Simulation summary

| Formula | Case | Theory | Remark | Result |
|---|---|---|---|---|
| pristine Ru(0001) | S atom (in CH3O2S; bonded to 2 O and C, and to Ru of the surface) of reacted MeSO3H (split into CH3O2S (on Ru) and OH (on Ru)), coverage 0.99 per nm² | RPBE ΔSCF on r²SCAN+rVV10 geometries | not checked against measurements; other products may be lower | core-level S 2p3/2 binding-energy shift (relative to S bonded to 3 O and C in gaseous MeSO3H, after adding the adsorbate-free surface's work function) -3.52 eV |
| (101) face of alpha-cristobalite SiO2 carrying 4.9 hydroxyls per square nanometre as single silanols | S atom (bonded to O and Si of the surface) of reacted atomic S (turned into HOS (with OH from the slab, on Si)), coverage 0.61 per nm² | PBEsol ΔSCF on r²SCAN+rVV10 geometries | not checked against measurements; other products may be lower | core-level S 2p3/2 binding-energy shift (relative to S bonded to 2 H in gaseous H2S) -0.66 eV |
| bare NiSi(010), in the setting Pnma, whose b is the shortest axis | S atom (bonded to 2 Si and Ni of the surface) of adsorbed atomic S, coverage 0.89 per nm² | r²SCAN ΔSCF on r²SCAN+rVV10 geometries | not checked against measurements; the thin slab distorts; the surface is metastable, as it has a lower form; a bond of the surface opens | core-level S 2p3/2 binding-energy shift (relative to S bonded to 2 H in gaseous H2S, after adding the adsorbate-free surface's work function) -3.72 eV; initial-state part of the S 2p3/2 shift (relative to S bonded to 2 H in gaseous H2S, after adding the adsorbate-free surface's work function) 0.67 eV; final-state (screening) part of the S 2p3/2 shift (relative to S bonded to 2 H in gaseous H2S, after adding the adsorbate-free surface's work function) -4.39 eV |
| clean monoclinic HfO2(001) surface | S atom (in C2H5S; bonded to C, and to 2 Hf of the surface) of reacted EtSH (split into C2H5S (on Hf) and H (on O)), coverage 0.95 per nm² | HSE06 ΔSCF on r²SCAN+rVV10 geometries | not checked against measurements; the surface is metastable, as it has a lower form; other products may be lower | core-level S 2p3/2 binding-energy shift (relative to S bonded to H and C in gaseous EtSH) -1.83 eV |
| bare α-Al2O3 (0001) substrate | S atom (bonded to H and C, and to Al of the surface) of intact adsorbed MeSH, coverage 0.73 per nm² | PBEsol ΔSCF on r²SCAN+rVV10 geometries | not checked against measurements | core-level S 2p3/2 binding-energy shift (relative to S bonded to H and C in gaseous MeSH) 0.62 eV |
| bare (100)-oriented silicon surface with asymmetric dimers in a primitive (2×2) pattern | S atom (in OS; bonded to O, and to Si of the surface) of reacted SOCl2 (split into OS (on Si) and 2 × Cl (on Si)), coverage 0.85 per nm² | r²SCAN ΔSCF on r²SCAN+rVV10 geometries | not checked against measurements; other products may be lower; less sure, as electrons probably drifted into a level that the hole pulls down | core-level S 2p3/2 binding-energy shift (relative to S bonded to O and 2 Cl in gaseous SOCl2) -6.66 eV; final-state (screening) part of the S 2p3/2 shift (relative to S bonded to O and 2 Cl in gaseous SOCl2) -2.92 eV |